Pt₂SiGe(010) surface [No. 26], slab thickness = 18.3 Å by DFT (PBE) -> surface energy per unit area 1.59 J m⁻²
fcc Al(110) surface, slab thickness = 11.4 Å by r2SCAN meta-GGA (remark: doubtful: it includes the strain energy of another functional's geometry) -> surface energy per unit area 1.09 J m⁻²; vs measured: Al (Fm-3m): mean surface energy = 0.98 J/m² (solid-vapor surface)
NiAl₄(101̄1) surface [No. 166], slab thickness = 9.8 Å by EAM (force field) -> surface energy per unit area 1.09 J m⁻²
Fe₃Ge(0001) surface [No. 194], slab thickness = 6.1 Å by DFT-LDA -> surface energy per unit area 2.06 J m⁻²
LaSH(100) surface [No. 129], slab thickness = 12.2 Å by r2SCAN+SOC (remark: doubtful: it includes the strain energy of another functional's geometry) -> surface energy per unit area 1.03 J m⁻²
full-Heusler Co₂FeSi(110) surface, slab thickness = 4.0 Å by MACE-MPA-0 (machine-learned potential) -> surface energy per unit area 1.96 J m⁻²
RhPb₂(101) surface [No. 140], slab thickness = 4.5 Å by DFT (PBEsol) (remark: doubtful: it includes the strain energy of another functional's geometry) -> surface energy per unit area 0.80 J m⁻²
BiAuO3 [Ama2], (010) surface, 6.6 Å film by DFT-LDA (remark: doubtful: it includes the strain energy of another functional's geometry) -> surface energy per unit area 0.95 J m⁻²
RuCoGeSi(100) surface [No. 4], slab thickness = 9.2 Å by r2SCAN meta-GGA (remark: doubtful: it includes the strain energy of another functional's geometry) -> surface energy per unit area 2.20 J m⁻²
YScN2 [P4/mmm], (110) surface, 7.1 Å film by PET-OMat-S (machine-learned potential) -> surface energy per unit area 0.97 J m⁻²
In(001) surface [No. 64], slab thickness = 12.6 Å by SCAN (remark: doubtful: it includes the strain energy of another functional's geometry) -> surface energy per unit area 0.53 J m⁻²; vs measured: In (I4/mmm): mean surface energy = 0.674 J/m² (high temperature, near melting point)
Ti₂HfCN₂(010) surface [No. 44], slab thickness = 4.3 Å by optB88-vdW (remark: doubtful: it includes the strain energy of another functional's geometry) -> surface energy per unit area 1.85 J m⁻²
Sc₃AlN₄(010) surface [No. 12], slab thickness = 7.7 Å by BLYP (remark: doubtful: it includes the strain energy of another functional's geometry) -> surface energy per unit area 2.48 J m⁻²
NiCuSe₂S₂(110) surface [No. 10], slab thickness = 5.8 Å by DFT (PBEsol) -> surface energy per unit area 0.26 J m⁻²
Sr2NF [R-3m], (11-20) surface, 7.6 Å film by DFT (PBE) -> surface energy per unit area 0.82 J m⁻²
WMoN₂(100) surface [No. 44], slab thickness = 7.2 Å by r2SCAN+rVV10 (remark: doubtful: it includes the strain energy of another functional's geometry) -> surface energy per unit area 2.41 J m⁻²